* amorphous SiO2 surface with an OH density of 4.1 nm⁻², dicobalt hexacarbonyl tert-butylacetylene adsorbed, in-plane cell area 1.45 nm², pressure of the gas 10 Pa: transition-state theory on HSE06-D3(BJ)//r²SCAN+rVV10 (remark: not checked against measurements; one patch of a glass that a learned potential made; the slab has a lower form) log10(equilibrium coverage) of the molecularly adsorbed species at 250 °C, as a fraction of sites and with reactions neglected -5.3
* amorphous Al2O3 surface with an OH density of 7.2 nm⁻², tricarbonyl(trimethylenemethane)ruthenium adsorbed on a full inhibitor layer of (dimethylamino)trimethylsilane (bound by SiMe3(NMe2) + H* → SiC3H9* + C2H7N; 2.7 per nm²), less one molecule per cell,, in-plane cell area 1.11 nm², pressure of the gas 10 Pa: transition-state theory on ωB97M-V//r²SCAN+rVV10 (remark: not checked against measurements; one patch of a glass that a learned potential made; the slab has a lower form; with estimated vibrations) log10(equilibrium coverage) of the molecularly adsorbed species at 250 °C, as a fraction of sites and with reactions neglected -6.3
* bare cubic TaN(100), distorted, bis(2,4-dimethylpentadienyl)ruthenium adsorbed, 1.54 nm² cell, gas at 10 Pa: transition-state theory on optB88-vdW//r²SCAN+rVV10 (remark: not checked against measurements; includes a rearrangement of the surface; its electronic state is in doubt; the adsorbed molecule has a nearly broken bond; the ideal slab's distortion is peculiar to this cell) log10(equilibrium coverage) of the molecularly adsorbed species at 250 °C, as a fraction of sites and with reactions neglected 0.0
* bare W(110), dichlorodimethylsilane adsorbed, 1.13 nm² cell, gas at 10 Pa: transition-state theory on optB88-vdW//r²SCAN+rVV10 (remark: not checked against measurements) log10(equilibrium coverage) of the molecularly adsorbed species at 250 °C, as a fraction of sites and with reactions neglected -5.9
* bare copper(111), ethanethiol adsorbed, in-plane cell area 0.88 nm², pressure of the gas 10 Pa: transition-state theory on rev-vdW-DF2//r²SCAN+rVV10 (remark: this method missed its lab check on desorption) log10(equilibrium coverage) of the molecularly adsorbed species at 250 °C, as a fraction of sites and with reactions neglected -5.7
* amorphous HfO2 with 6.7 OH per nm², dichlorobis(cyclopentadienyl)hafnium adsorbed on a full inhibitor layer of butanethiol (bound by BuSH + OH* → C4H9S* + H2O; 3.3 per nm²), 1.19 nm² cell, gas at 10 Pa: transition-state theory on optB88-vdW//r²SCAN+rVV10 (remark: not checked against measurements; one patch of a glass that a learned potential made; with estimated vibrations) log10(equilibrium coverage) of the molecularly adsorbed species at 250 °C, as a fraction of sites and with reactions neglected -4.8
* bare molybdenum(110), tricarbonyl(cycloheptatriene)molybdenum adsorbed on a full inhibitor layer of pyridine (bound by pyridine → C5H4N* + ½ H2; 4.6 per nm²), in-plane cell area 1.54 nm², pressure of the gas 10 Pa: transition-state theory on r²SCAN+rVV10 (remark: not checked against measurements; with estimated vibrations) log10(equilibrium coverage) of the molecularly adsorbed species at 250 °C, as a fraction of sites and with reactions neglected -8.8
* bare Ru(0001), trichloro(cyclopentadienyl)hafnium adsorbed on a full inhibitor layer of (dimethylamino)trimethylsilane (bound by SiMe3(NMe2) → SiC5H14N* + ½ H2; 1.9 per nm²), 1.57 nm² cell, gas at 10 Pa: transition-state theory on r²SCAN+rVV10 (remark: not checked against measurements; it binds more strongly between the inhibitors; rates may be too high at low temperature; with estimated vibrations) log10(equilibrium coverage) of the molecularly adsorbed species at 250 °C, as a fraction of sites and with reactions neglected -9.9
* β-Si3N4(0001) surface terminated with 6.0 OH nm⁻² and 6.0 NH nm⁻², dichlorobis(cyclopentadienyl)hafnium adsorbed, in-plane cell area 1.50 nm², pressure of the gas 10 Pa: transition-state theory on optB88-vdW//r²SCAN+rVV10 (remark: not checked against measurements; the slab has a lower form) log10(equilibrium coverage) of the molecularly adsorbed species at 250 °C, as a fraction of sites and with reactions neglected -6.2